Computed values

SnGeBi4Te8 (space group C2/m), freestanding sheet, 2-layer slab / rev-vdW-DF2 / mean NN distance: 3.062 Å / z_max − z_min of the atomic positions: 25.13 Å / average interlayer spacing: 13.94 Å
ordered Cd0.5Zn0.5Se (space group R3m), (11-20) face, thickness t = 8.3 Å / PBEsol / mean NN distance: 2.454 Å / geometric slab thickness excluding atomic radii: 6.944 Å / shortest interatomic distance: 2.386 Å
CsRbFCl (space group P4mm), (110) face, thickness t = 12.6 Å / PBE / mean NN distance: 2.861 Å / geometric slab thickness excluding atomic radii: 9.875 Å / shortest interatomic distance: 2.634 Å
CuPt-ordered In0.5Ga0.5Sb, (11-20) face, thickness t = 8.9 Å / PBEsol / mean NN distance: 2.686 Å / geometric slab thickness excluding atomic radii: 7.623 Å / shortest interatomic distance: 2.636 Å
In2GaAlAs3P (space group Cm), (010) surface, 4.1 Å film / PBEsol / mean NN distance: 2.412 Å / geometric slab thickness excluding atomic radii: 2.929 Å / shortest interatomic distance: 2.323 Å
wurtzite ZnO (space group P63mc), (10-10) surface, 11.2 Å film / PBEsol / mean NN distance: 1.917 Å / geometric slab thickness excluding atomic radii: 9.349 Å / shortest interatomic distance: 1.843 Å
ordered SnS1.5Se0.5 (space group Pm), freestanding sheet, 3-layer slab / PBE+D3(BJ) / mean NN distance: 2.604 Å / z_max − z_min of the atomic positions: 14.88 Å / average interlayer spacing: 5.889 Å
CuSbPCl (space group P3m1), freestanding sheet, 3-layer slab / PBE+D3(BJ) / mean NN distance: 2.518 Å / z_max − z_min of the atomic positions: 18.07 Å / average interlayer spacing: 6.992 Å